Within HSE06, Sr2PtAuIn12 (I4/mmm) (remark: without LO-TO splitting) is found to have a highest Γ-point phonon frequency of 190 cm-1. Within r²SCAN, EuGeLi2S4 (I-42m) (+1.5% isotropic strain within the (100) plane) is found to have a maximum spin magnetic moment on a single atom of 6.551 μ_B. Within LDA, TaNbS2Te2 (P3m1) is found to have a DOS within ~0.4 eV of E_F of 0.744 states/eV per atom. HfFeRhIn (F-43m) was studied in PBEsol+DMFT, where its largest persistent d-electron local moment in the paramagnet equals 0.366 μ_B, its maximum short-time (τ = 0) d-shell moment equals 1.760 μ_B and its m*/m_band equals 1.610. Cu2MnS4Ti (Fmm2) was studied in GGA-PBEsol, where its density equals 4.032 g cm⁻³, its mean nearest-neighbor separation equals 2.277 Å, its a equals 7.506 Å, its length of lattice vector b equals 7.511 Å, its unit-cell parameter c equals 10.46 Å and its average of the 4 shortest interatomic distances from the Ti site equals 2.287 Å. Ga4SbAs3 (Cm) (-1.5% uniaxial strain along [001]) was studied in N12, where its ΔE vs. the undeformed cell equals 1.883 meV per atom and its uniaxial stress σ (positive in tension) equals -1.508 GPa. Ba3Mg4Zn2Sb6 (P31m) (-0.8% uniaxial strain along [11-20]) was studied in HSE06, where its unit-cell parameter c equals 8.142 Å, its density equals 4.866 g cm⁻³, its mean nearest-neighbor separation equals 2.952 Å, its shortest Sb–neighbor distance in the first coordination shell equals 2.802 Å, its longest Sb–X distance (X = first-shell neighbor) equals 2.913 Å and its mean transverse strain ε_trans equals 0.192 %. Lu2Br5 (P21/m) (-3% uniaxial strain along [010]) was studied in r2SCAN+D3(BJ), where its volume per atom equals 28 Å³ per atom. F6MoZn (I4/mmm) was studied in GGA-PBEsol, where its volume per atom equals 16 Å³ per atom. Within rev-vdW-DF2, Br2La2Si (P-3m1) is found to have an a of 4.385 Å, a unit-cell parameter c of 9.890 Å, a density of 4.695 g cm⁻³ and a mean nearest-neighbor separation of 3.064 Å. Within HSE06, GeLi4S6Si (Cm) (+1.5% isotropic strain within the (001) plane) is found to have a volume per atom of 20 Å³ per atom. Ba2O3Zn (Immm) (under uniaxial strain of +2% in the [100] direction, other dimensions fixed) was studied in evGW0@r2SCAN, where its calculated band-gap energy equals 2.1 eV. wolframite-type scandium orthotantalate was studied in r²SCAN, where its calculated band-gap energy equals 4.6 eV. Sc2ZrPd (P4/mmm) (+1% biaxial strain in the (001) plane, other dimensions held) was studied in LAK, where its DOS within ~0.2 eV of E_F equals 1.051 states/eV per atom and its Fermi velocity averaged over the Fermi surface equals 3.051 10⁵ m/s. Within r²SCAN, YDS (P21/m) (-1% isotropic strain within the (001) plane) (remark: doubtful) is found to have a harmonic average of the effective mass of holes over crystal directions of 4.444 m_0. FeRh2Se4 (P-1) was studied in GGA-PBEsol, where its a equals 3.638 Å, its length of lattice vector b equals 6.222 Å, its unit-cell parameter c equals 6.339 Å, its density equals 8.058 g cm⁻³ and its mean nearest-neighbor separation equals 2.428 Å. RbCrSe2O8 (P-3) (spins 120° spiral) was studied in PBEsol+U, where its maximum spin magnetic moment on a single atom equals 2.439 μ_B and its magnetic energy difference ΔE vs. the FM-start calculation equals 0.398 meV per Cr atom. Within MACE-MPA-0 (machine-learned potential), Sr2Sn3O8 (C2/m) is found to have a formation energy per atom of -2.3 eV atom⁻¹. Pb3Se2Te2Zn (R-3m) was studied in LAK (remark: doubtful: it includes the strain energy of another functional's geometry), where its formation energy per atom equals -0.4 eV atom⁻¹. Within GGA-PBEsol, Co6InNi (P4/mmm) (lattice fixed to that of NiCo6Al) is found to have a DOS within ~0.2 eV of E_F of 1.363 states/eV per atom, an electron spin polarization in an energy window around E_F of -70.38 %, a maximum spin magnetic moment on a single atom of 1.567 μ_B, a magnetocrystalline anisotropy energy E_MCA (positive favors an easy axis) of 0.028 meV per atom, a magnetocrystalline anisotropy energy per unit volume (positive values favor an easy axis) of 0.425 MJ/m³ and an orbital moment m_orb of the most strongly magnetic element of 0.067 μ_B. Within evGW0@r2SCAN, Al2AuCuSe4 (I-4) (pressurized to 2 GPa) is found to have a calculated band-gap energy of 1.7 eV. CdCu4MgP4 (C2/m) was studied in MACE-MPA-0 (machine-learned potential), where its incompressibility equals 82 GPa. h-boron nitride (P63/mmc) (-3% isotropic strain within the (0001) plane) was studied in MS2, where its electron effective mass m* equals 0.53 m_0. Within N12, AlCu2Se4Tl (I-42m) is found to have a formation energy per atom of -0.3 eV atom⁻¹.